Simulation summary

Task: estimate the r2SCAN+D3(BJ)-ATM result for monoclinic ScAlSe2O6F2 (space group Pm, #6).
Answer: hole effective mass m_h* harmonically averaged over directions 2.138 m0

Q: What does LDA give for Sr3PBr3 (space group Pm-3m)?
A: The hole effective mass m_h* harmonically averaged over directions is 0.333 m0, the Hill-averaged shear modulus G_H is 22.13 GPa, the Hill Young's modulus E_H is 56.45 GPa, the elastic stiffness coefficient c11 is 105.1 GPa and the elastic stiffness coefficient c12 is 10.34 GPa.